Compound	Space group	Case	Method	Adsorption energy of the undissociated H$_{2}$O molecule with the r²SCAN meta-GGA [eV]
V$_{3}$PdCu	#129	(001) slab	r²SCAN	-0.56